Calculated properties

Q: What does DFT-PBEsol give for the NdRu2P2(100) surface in I4/mmm (slab thickness = 4.0 Å) (remark: not the ground state; doubtful: the run may have ended in a false, metastable or unconverged electronic or spin state)?
A: The D(E) averaged from about 0.2 eV below to about 0.2 eV above E_F is 2.361 states/eV per atom, the spin polarization P close to the Fermi level is 7.36 % and the maximum local spin moment is 0.019 Bohr magnetons.